First-principles data

Compound & Case & Method & r_min(Pt–O), charge state q = +3 [Å] & r_min(Pt–O), charge state q = +2 [Å] & r_min(Pt–O), charge state q = 0 [Å] \\
\hline
corundum-type Ga₂O₃ & platinum interstitial defect & DD-RSH-CAM & 2.00 & 1.99 & 1.90 \\